Calculated properties

Q: What does SG4 give for the (100) surface of Y2Pd2Cu3 in C2/m (8.9 Å film)?
A: The D(E) averaged from about 0.2 eV below to about 0.2 eV above E_F is 0.544 states/eV per atom.

Task: estimate the PBEsol result for a (110)-oriented film of In3PdSc4 (thickness t ≈ 9 Å (ordered-cell indices), Tl substitution at the outermost In sites).
Answer: D(E) averaged from about 0.2 eV below to about 0.2 eV above E_F 0.876 states/eV per atom

Task: estimate the SG4 result for ordered Mg2PtIn0.5Al0.5 in P-6m2.
Answer: D(E) averaged from about 0.2 eV below to about 0.2 eV above E_F 0.335 states/eV per atom

Task: estimate the HSE06 result for AgHfGe2(100) in P4/nmm (thickness t = 9.6 Å).
Answer: D(E) averaged from about 0.2 eV below to about 0.2 eV above E_F 0.474 states/eV per atom